Rb₂PbO₃ [Pnma, no. 62], O monovacancy (VO), 8d (0.01, 0.12, 0.73), at the defect's most favourable chemical potentials
functional: r2SCAN with HSE06 band edges
remark: further charges may be stable
formation energy with Fermi level at valence band top (charge +2): -1.90 eV
formation energy with Fermi level at valence band top (charge +1): -0.57 eV
formation energy with Fermi level at valence band top (charge 0): 1.02 eV